Computed values

compound	symmetry	system	theory	magnetic-ion contribution to the states at the poorer edge of that gap [%]
Ni2SiO4	Pnma	-	PBEsol+DMFT at 600 K	0.00
SrNi2O4	P21/m	-	PBEsol+DMFT at 600 K	0.00
BaV₂S₅	Pmmn	double counting: following, bands: r2scan, kelvin: 600	r²SCAN+DMFT at 600 K	0.00
NiAl3O6	P1	double counting: following, bands: r2scan, kelvin: 600	r²SCAN+DMFT at 600 K	48
CrNbVO₆	P4₂nm	double counting: following, kelvin: 600	PBEsol+DMFT at 600 K	80
orthorhombic CaVO₃	-	double counting: following, bands: r2scan, kelvin: 600	r²SCAN+DMFT at 600 K	0.00
KNiO₂	P1̄	double counting: following, bands: pbesol, kelvin: 600	PBEsol+DMFT at 600 K	51
YNi₃Al₄O₁₂	Im3̄	double counting: following, bands: r2scan, kelvin: 600	r²SCAN+DMFT at 600 K	27
O'3-sodium nickel dioxide	-	double counting: following, bands: r2scan, kelvin: 600	r²SCAN+DMFT at 600 K	54
Fe₅O₈	P2₁/c	double counting: following, bands: pbesol, kelvin: 600	PBEsol+DMFT at 600 K	11
Ac2MoO5	Pnma	double counting: following, bands: pbesol, kelvin: 600	PBEsol+DMFT at 600 K	66
rutile chromium(IV) oxide	-	double counting: following, kelvin: 600	PBEsol+DMFT at 600 K	0.00
CrGeMoO6	P-421m	double counting: following, kelvin: 600	PBEsol+DMFT at 600 K	73
MgCoO₃	P1̄	double counting: following, bands: pbesol, kelvin: 600	PBEsol+DMFT at 600 K	0.00
Ba₃MoO₅	I4/mcm	double counting: following, bands: pbesol, kelvin: 600	PBEsol+DMFT at 600 K	66
ZnCr2O2(PO4)2	P21/c	double counting: following, kelvin: 600	PBEsol+DMFT at 600 K	0.00